Calculated properties

HSE06 on r²SCAN geometries predicts that an O atom (bonded to 3 In and 1 Zn; 2.64 Å from the defect) at interstitial H (charge -1; as H on metal; nearest metals Ga at 1.6 Å, Zn at 2.0 Å, Ga at 2.6 Å, Zn at 3.1 Å and In at 3.2 Å) in low-density amorphous InGaZnO4 (5.53 g/cm³) (remark: such values missed their lab check; a learned potential made the glass; usually not the lowest form at this charge) has a quadrupole coupling C_Q of ¹⁷O of 2.75 MHz.
HSE06 on r²SCAN geometries gives an O atom (bonded to 3 Ga and 1 Zn; 2.71 Å from the defect) at an O vacancy (charge +2; the missing O was bonded to 1 In, 1 Ga and 1 Zn; nearest metals Zn at 1.7 Å, Ga at 2.0 Å, In at 2.3 Å, Ga at 2.6 Å and Ga at 2.8 Å) in non-crystalline In–Ga–Zn oxide with [In]:[Ga]:[Zn] = 1:3:2 (remark: such values missed their lab check; a learned potential made the glass) a quadrupole coupling C_Q of ¹⁷O of 2.93 MHz.
LAK on r²SCAN geometries gives an O atom (bonded to 2 In and 1 Zn at 1.92 to 2.16 Å) in amorphous In-Ga-Zn oxide (In:Ga:Zn = 4:2:3) (defect-free, quenched sample 6) (remark: such values missed their lab check; a learned potential made the glass) a quadrupole coupling C_Q of ¹⁷O of 4.66 MHz.
LAK on r²SCAN geometries predicts that an O atom (bonded to 2 Ga and 1 Zn; 3.57 Å from the defect) at an O vacancy (charge 0; the missing O was bonded to 1 In and 2 Ga; nearest metals Ga at 1.5 Å, Ga at 1.6 Å, In at 2.3 Å, Zn at 3.1 Å and Ga at 3.4 Å) in non-crystalline In–Ga–Zn oxide with [In]:[Ga]:[Zn] = 1:1:2 (remark: such values missed their lab check; a learned potential made the glass) has a quadrupole coupling C_Q of ¹⁷O of 4.35 MHz.